First-principles data

compound, space group, functional, result
rhombohedral In5N2P2As, R3m, r2SCAN+SOC, density of states within about 0.2 eV of the Fermi energy 0.071 states/eV per atom
Li2ZnBr2Cl2, Cmm2, DFT (r2SCAN), ΔH_f -1.65 eV/atom